Calculated properties

C6H8N10O10 in P-1 (+1% biaxial strain in the (001) plane) was studied in HSE06+D3, where its theoretical E_g equals 3.58 eV. Within HSE, VLiSe2 in R3m, No. 160 (+0.75% biaxial strain in the (0001) plane) is found to have a unit-cell parameter a of 3.401 Å, a unit cell dimension c of 20.05 Å, a calculated density of 5.356 g/cc, a nearest-neighbor distance averaged over all atoms of 2.523 Å, a d_min(V–first shell) of 2.489 Å and a d_max from V to its first coordination shell of 2.496 Å.